* clean Si0.5Ge0.5(001)-2×1, band of the umbrella of GeH3 bonded to Si (one mode per cell) at the reacting site after the step GeH4(g) → GeH3* + H* (at the two atoms of one dimer (bare Si and bare Si)), 2.5 nm² cell: rev-vdW-DF2 (remark: the product may have lower forms) harmonic wavenumber 747 cm-1
* Ge(110) surface with all other sites capped by H, band of the symmetric Ge-H stretch of GeH3 bonded to Ge (one mode per cell) at the reacting site before the step GeH3* → GeH* + H2(g) (at two bonded surface atoms (Ge-GeH3 and Ge-H)), 1.4 nm² cell: rev-vdW-DF2 harmonic wavenumber 2030 cm-1
* a-SiO2 terminated by OH at an areal density of 4.1 nm⁻², band of the O-H stretch of hydrogen-bonded OH bonded to Si (the lower in wavenumber of 2 such; one mode per cell), 1.5 nm² cell: DFT-PBEsol (remark: such values missed their lab check in r2SCAN+rVV10; one small patch, and a learned potential made the glass) harmonic wavenumber 3168 cm-1
* hydroxylated α-Al2O3(0001) surface with 15.3 bridging OH groups per nm², band of the bend of OH bonded to two Al (the 3rd highest in wavenumber of 5 such; 4 modes per cell) at the reacting site after the step O-H* + MoCl5 → O-MoCl4* + HCl, 1.4 nm² cell: DFT-PBEsol (remark: such values missed their lab check in r2SCAN+rVV10; the product may have lower forms) harmonic wavenumber (intensity-weighted mean) 859 cm-1
* diamond (carbon), complex of a substitutional As atom and a H interstitial (As_C–H_i), charge 0, C3v symmetry, local vibrational mode: the highest of 2, mainly a stretch of As-H: DFT-r2SCAN harmonic wavenumber 2814 cm-1, harmonic wavenumber (D in place of the defect's H) 2004 cm-1
* bare monoclinic HfO2(-111), gain peak (mostly the antisymmetric deformation of CH3 bonded to Si) in the infrared difference spectrum (after less before, reacting groups only, field normal to the surface, 20 cm-1 line width) of the step SiMe3(NMe2) → SiMe3* + NMe2*, 1.3 nm² cell: r²SCAN+rVV10 (remark: such values missed their lab check in r2SCAN+rVV10; the product may have lower forms) harmonic wavenumber 1452 cm-1
* diamond cubic Si [Fd-3m], interstitial F next to interstitial O, charge -1, Cs symmetry, local vibrational mode: the highest of 2, an asymmetric Si-O-Si stretch: DFT-r2SCAN harmonic wavenumber 989 cm-1, harmonic wavenumber (64-site cell, one k-point) 1000 cm-1, harmonic wavenumber (¹⁸O in place of ¹⁶O at the defect's O) 946 cm-1
* wurtzite aluminium nitride, complex of an Al vacancy and a H interstitial (V_Al–H_i), charge 0, Cs symmetry, local vibrational mode: the highest of 3, mainly a stretch of N-H: DFT-r2SCAN (remark: the ground state's spin is unsure) harmonic wavenumber 3344 cm-1, harmonic wavenumber (D in place of the defect's H) 2440 cm-1, harmonic wavenumber (¹⁵N in place of ¹⁴N at an N 1.03 Å from the defect's H) 3336 cm-1
* (0001)-oriented β-Si3N4 with 6.0 NH2 and 6.0 NH surface species per nm², band of the rock of CH3 bonded to N (mixed with the antisymmetric N-C stretch of CH3 bonded to N; the 2nd highest in wavenumber of 3 such; 10 modes per cell) at the reacting site after the step N-H* + Hf(NMe2)4 → N-Hf(NMe2)3* + HNMe2, 1.5 nm² cell: r²SCAN+rVV10 (remark: such values missed their lab check in r2SCAN+rVV10; the product may have lower forms) harmonic wavenumber (intensity-weighted mean) 1119 cm-1, harmonic wavenumber with D in place of H 903 cm-1
* clean Si0.25Ge0.75(001)-2×1, band of the rock of SiH3 bonded to Si (mixed with the motion of the slab's own bonds; 2 modes per cell) at the reacting site after the step SiH4(g) → SiH3* + H* (at the two atoms of one dimer (bare Si and bare Si)), 2.5 nm² cell: DFT-PBEsol (remark: the product may have lower forms) harmonic wavenumber (intensity-weighted mean) 485 cm-1
* gaseous HfOCl, name: chlorooxohafnium: ωB97X-D3(BJ) harmonic wavenumber (mode 1 of 3 in ascending order) 162 cm-1, harmonic wavenumber (mode 2 of 3 in ascending order) 376 cm-1, harmonic wavenumber (mode 3 of 3 in ascending order) 975 cm-1
* gaseous WSF⁻, triplet, anion of: fluorosulfidotungsten: ωB97X-D3(BJ) (remark: a ground state's spin is unsure) harmonic wavenumber (mode 1 of 4 in ascending order) 32 cm-1, harmonic wavenumber (mode 2 of 4 in ascending order) 36 cm-1, harmonic wavenumber (mode 3 of 4 in ascending order) 527 cm-1, harmonic wavenumber (mode 4 of 4 in ascending order) 574 cm-1